Calculated properties

Crystal  Symmetry  Case  Method  Result
cubic Hf$_6$Rh$_7$Al$_{16}$  Fm-3m, No. 225  -  DFT (r2SCAN)  volume 16 Å³ per atom
Ba2LuScH2O4  No. 152  -  r2SCAN+U ΔSCF, scaled to measurement  estimated energy of Ce³⁺'s lowest 4f-5d absorption 1.97 eV
Ra6AgS5  P21/m  -  r2SCAN+rVV10  density 6.07 g/cm³; energy above competing phases 45 meV/atom; cohesive energy 4.27 eV/atom; states at Fermi level 0.23 per eV per atom
rhombohedral Ni$_4$Ga$_4$Si$_4$H  R3m, No. 160  spin polarisation off  DFT (r2SCAN)  volume 13 Å³ per atom